Calculated properties

We ran r2SCAN+U on BaMnCr2O8 (P-3m1) and found that its shear modulus is 24.2 GPa, its Young's modulus is 64.3 GPa, its transverse contraction ratio is 0.33, its density is 3.70 g cm⁻³, its bulk modulus is 60.8 GPa and its elastic anisotropy index Aᵁ is 0.82.
We ran r2SCAN+rVV10 on CsYHgSe3 (Cmcm) and found that its E_f is -1.47 eV per atom.
We ran r2SCAN+rVV10 on BaHf4Se8 (R-3m) and found that its N(E_F) including spin-orbit coupling is 0.32 per eV per atom.
When ordered Cs0.5Rb0.5Se (P-62m) is calculated with HSE06, the theoretical E_g^dir is 2.10 eV, the theoretical band-gap energy (incl. SOC) is 1.91 eV and the theoretical min. direct gap (incl. SOC) is 2.01 eV.